First-principles data

1. ErZn12/6H-SiC (000-1) interface: r2SCAN with HSE06 band edges (remark: this method failed its lab check; 4f levels left out) n-type Schottky barrier height 2.51 eV, p-type Schottky barrier height 0.40 eV
2. MoIr/GaSb (110) interface: r2SCAN with HSE06 band edges (remark: this method failed its lab check) n-type Schottky barrier height 0.25 eV, p-type Schottky barrier height 0.29 eV
3. Re on GaSb(001): r2SCAN with HSE06 band edges (remark: this method failed a lab check: a barrier's change between two contacts on one III–V crystal; this method failed a lab check: a barrier's change between two nitrides or other such compounds on Si or Ge) n-type Schottky barrier height 0.48 eV, p-type Schottky barrier height 0.06 eV
4. amorphous Al0.5Si0.5O0.7N0.7 on GaN: r2SCAN with hybrid band edges (remark: a learned potential made the glass; this method failed a lab check: barrier for electrons) electron tunneling barrier 2.626 eV
5. monolayer ZrSe2 on Bi(01-12): r2SCAN+rVV10 with HSE06 band edges (remark: this method failed a lab check: a barrier's change between two contacts, against spectra) n-type Schottky barrier height 0.228 eV, p-type Schottky barrier height 0.814 eV
6. Ca5Ge3/Ge (111) interface: r2SCAN with HSE06 band edges n-type Schottky barrier height 0.63 eV, p-type Schottky barrier height 0.03 eV
7. tetragonal Mo5Ge3 (101)/monoclinic B4C (010) contact: r2SCAN+rVV10 with HSE06 band edges (remark: this method failed a lab check: a barrier's change between two metals on one substrate) n-type Schottky barrier height 2.16 eV, p-type Schottky barrier height 1.63 eV
8. ZrB2/AlN (10-10) interface: r2SCAN with HSE06 band edges (remark: this method failed its lab check) n-type Schottky barrier height 2.18 eV, p-type Schottky barrier height 3.43 eV
9. Ag3Sn/6H-SiC (000-1) interface: r2SCAN with HSE06 band edges (remark: this method failed its lab check) n-type Schottky barrier height 2.52 eV, p-type Schottky barrier height 0.39 eV
10. NbAl3/Si (110) interface: r2SCAN with HSE06 band edges (remark: this method failed its lab check) n-type Schottky barrier height 0.42 eV, p-type Schottky barrier height 0.70 eV
11. Fm-3m Cu(100) on Pmc21 ScAlN2(010) [wurtzite (10-10)]: r2SCAN+rVV10 with HSE06 band edges (remark: this method failed a lab check: a barrier's change between two metals on one substrate) n-type Schottky barrier height 2.23 eV, p-type Schottky barrier height 1.98 eV
12. P63/mmc Tm(10-10) on I41/a CaMoO4(001): r2SCAN+rVV10 with HSE06 band edges (remark: this method failed a lab check: a barrier's change between two metals on one substrate; 4f levels left out) n-type Schottky barrier height 0.35 eV, p-type Schottky barrier height 4.47 eV
13. I-4 Ni3P(110) on F-43m GaP(110): r2SCAN+rVV10 with HSE06 band edges (remark: this method failed a lab check: a barrier's change between two metals on one substrate) n-type Schottky barrier height 1.30 eV, p-type Schottky barrier height 0.92 eV
14. hexagonal NbN (10-10)/monoclinic Ag2SiS3 (001) contact: r2SCAN+rVV10 with HSE06 band edges (remark: this method failed a lab check: a barrier's change between two metals on one substrate) n-type Schottky barrier height 1.94 eV, p-type Schottky barrier height 0.56 eV
15. TaN (10-10) [P-6m2]/perovskite SrBiO3 (010) contact: r2SCAN+rVV10 with HSE06 band edges (remark: this method failed a lab check: a barrier's change between two metals on one substrate) n-type Schottky barrier height -0.21 eV, p-type Schottky barrier height 1.30 eV
16. hexagonal SrPd5 (11-21)/orthorhombic AlGaN2 (010) [wurtzite (10-10)] contact: r2SCAN+rVV10 with HSE06 band edges (remark: this method failed a lab check: a barrier's change between two metals on one substrate) n-type Schottky barrier height 2.48 eV, p-type Schottky barrier height 1.91 eV